- OH-terminated α-cristobalite SiO₂(101) bearing 4.9 single Si–OH groups per square nanometer, O atom (in C6H19BHfN3O2; bonded to B and Hf; accepting an H bond from O) of the adsorbed product of the step B-O-H* + Hf(NMe2)4 → B-O-Hf(NMe2)3* + HNMe2 (earlier: BCl3 binds at O-H and loses Cl as HCl, then H2O replaces the grafted group's Cl with OH, releasing HCl (twice)), 0.61 nm⁻² coverage: HSE06 ΔSCF on r2SCAN+rVV10 geometries (remark: not checked against measurements; the product may have lower forms) oxygen 1s core-electron binding energy shift (ΔCEBE) from O bonded to 2 H in gaseous H₂O -3.07 eV
- low-density amorphous InGaZnO₄ (5.24 g/cm³), O atom (neighbours Ga at 1.84 Å (which has 4 O), Zn at 1.90 Å (4 O), In at 2.09 Å (5 O); 3.32 Å from the defect) at an O vacancy holding one H (charge -1; as H on metal; the missing O was bonded to 1 In, 1 Ga and 1 Zn; nearest metals Zn at 1.5 Å, Ga at 1.9 Å, In at 2.2 Å, Zn at 2.7 Å and In at 3.1 Å): r2SCAN ΔSCF (remark: not checked against measurements; a learned potential made the glass; metals trap two of the electrons, and in HSE06 such forms are almost never as stable as charge +1; without the cell's charged background, about 0.2 eV higher per unit of positive charge) O 1s core-level binding energy shift relative to the O average in the defect-free film 0.06 eV
- a-Al₂O₃/a-InGaZn₄O₇ stack, O atom (bonded to 1 Ga at 1.88 Å, 2 Zn at 1.99 to 2.13 Å and 1 Al at 2.04 Å; 2.9 Å from the defect's centre; 2.1 Å into the amorphous InGaZn4O7 from the interface) at N on O's site with added H (charge 0; 1.7 Å into the amorphous InGaZn4O7 from the interface) in a stack: PBEsol ΔSCF on HSE06 geometries (remark: atoms' shifts narrowly missed their lab check; one small model of the interface; a lower structure may be missing) ΔBE(O 1s) vs. the interior mean of defect-free amorphous InGaZn₄O₇ 0.77 eV, initial-state part of ΔE_B(O 1s) w.r.t. the mean E_B of interior sites in amorphous InGaZn₄O₇ with the defect absent 0.46 eV, core-hole screening part of the oxygen 1s XPS peak shift from the mean position inside the defect-free amorphous InGaZn₄O₇ layer 0.31 eV
- a-In–Ga–Zn–O with cation ratio In:Ga:Zn = 10:1:1, O atom (of a hydroxyl; neighbours In at 2.08 Å (which has 5 O), In at 2.21 Å (6 O); H at 0.983 Å; 0.98 Å from the defect) at interstitial H (charge -1; as a hydroxyl; nearest metals In at 2.5 Å, In at 2.8 Å, In at 2.8 Å, Ga at 2.8 Å and Zn at 2.9 Å): LAK ΔSCF on r2SCAN geometries (remark: a learned potential made the glass; it may ionize in a larger cell; metals trap two of the electrons, and in HSE06 such forms are almost never as stable as charge +1; includes a lasting rearrangement of the glass; without the cell's charged background, about 0.2 eV higher per unit of positive charge) O 1s core-level binding energy shift relative to the O average in the defect-free film 0.86 eV
- β-Si3N4(0001) with 6.0 Si-H and 6.0 NH per nm², O atom (in OH; bonded to H, and to Si of the surface; donating an H bond to N) of reacted atomic O (turned into OH (with H from the slab, on Si)), 0.67 nm⁻² coverage: r2SCAN ΔSCF on r2SCAN+rVV10 geometries (remark: not checked against measurements; other products may be lower) oxygen 1s core-electron binding energy shift (ΔCEBE) from O bonded to 2 H in gaseous H₂O -3.41 eV, O 1s CLS in the initial-state approximation, relative to O bonded to 2 H in an isolated H₂O molecule -0.69 eV, O 1s final-state shift (screening part only) vs. O bonded to 2 H in H₂O(g) -2.72 eV
- SiO2 on Si(001) under 1.5% biaxial tension, O atom (bonded to 2 Si at 1.63 to 1.65 Å with an angle of 132°; 3.1 Å from the defect's centre; 1.4 Å into the amorphous SiO2 from the interface) at a Si dangling bond (backed by three Si, a centre of the Pb family) (charge 0; spin moment 1 μB; 0.9 Å into the Si from the interface) in a stack: r2SCAN ΔSCF on HSE06 geometries (remark: atoms' shifts narrowly missed their lab check; one small model of the interface; the mean of any spin-split line) ΔBE(O 1s) vs. the interior mean of defect-free amorphous SiO₂ -0.90 eV
- clean InP(110), O atom (bonded to H and C) of intact adsorbed acetic acid, 0.68 nm⁻² coverage: HSE06 ΔSCF on r2SCAN+rVV10 geometries (remark: not checked against measurements; less sure, as electrons probably drifted into a level that the hole pulls down) O 1s core-electron binding energy shift (ΔCEBE) relative to the O with bonded neighbours H and C in AcOH vapour -1.36 eV
- clean TiN(100), O atom (bonded to Ru, and to Ti of the surface; one of 4 alike) of intact adsorbed RuO4, 0.86 nm⁻² coverage: r2SCAN ΔSCF on r2SCAN+rVV10 geometries (remark: not checked against measurements; partly dissociated, with a bond stretched by over 18%) O 1s binding energy shift relative to O bonded to Ru in gas-phase RuO₄ (work function of the adsorbate-free surface added) -7.28 eV, initial-state contribution to the oxygen 1s chemical shift from oxygen bonded to ruthenium in RuO₄ vapour, corrected by adding the adsorbate-free substrate's work function -4.59 eV, electronic relaxation part of the work-function-corrected oxygen 1s XPS shift vs. O attached to Ru in RuO₄ vapour (Φ of the adsorbate-free surface added) -2.69 eV
- amorphous Al2O3 on amorphous InGaZnO4, O atom (bonded to 3 Al at 1.80 to 1.98 Å; 4.7 Å from the defect's centre; 1.2 Å into the amorphous Al2O3 from the interface) at an O vacancy (charge +2; 2.0 Å into the amorphous Al2O3 from the interface) in a stack: HSE06 ΔSCF (remark: atoms' shifts narrowly missed their lab check; one small model of the interface; includes a wider rearrangement of the stack; not converged with the cell's size) O 1s core-level shift relative to the same atom in the defect-free structure 1.32 eV
- HfO₂ on (001)-oriented Si, O atom (bonded to 2 Si at 1.62 to 1.70 Å with an angle of 165°; 1.7 Å from the defect's centre; 0.1 Å into the Si from the interface) at a Si dangling bond (backed by two Si and one O) (charge -1; 0.3 Å into the Si from the interface) in a stack: PBEsol ΔSCF on HSE06 geometries (remark: atoms' shifts narrowly missed their lab check; one small model of the interface; includes this model's interface dipole) ΔBE(O 1s) vs. the interior mean of defect-free amorphous HfO₂ -0.16 eV, initial-state part of ΔE_B(O 1s) w.r.t. the mean E_B of interior sites in amorphous HfO₂ with the defect absent -0.09 eV, core-hole screening part of the oxygen 1s XPS peak shift from the mean position inside the defect-free amorphous HfO₂ layer -0.07 eV
- monoclinic HfO2 (space group P21/c), Sn on Hf's site next to a vacancy of O, charge +2, on the O site with 3 Hf at 2.04 to 2.14 Å, atom: O with 3 Hf at 2.08 to 2.41 Å and 1 Sn at 2.13 Å, 2.1 Å from the defect: HSE06 ΔSCF on r2SCAN geometries (remark: such values missed their lab check) O 1s binding energy shift with respect to the corresponding site in the pristine bulk 0.92 eV, ΔE_B(O 1s) relative to the perfect-crystal O site average 1.18 eV
- bixbyite indium sesquioxide (space group Ia3̄), Oᵢ–Hf(In) pair, charge +1, on the In site with 6 O at 2.13 to 2.23 Å, atom: O with 1 O at 1.48 Å, 1 Hf at 2.12 Å and 2 In at 2.18 to 2.30 Å, bonded to the defect's own O: r2SCAN ΔSCF (remark: such values missed their lab check) O 1s core-electron binding energy shift (ΔCEBE) relative to the pristine lattice 2.98 eV, O 1s BE shift due to initial-state effects, relative to the perfect lattice 2.64 eV, final-state contribution to the O 1s core-level shift relative to the perfect crystal 0.34 eV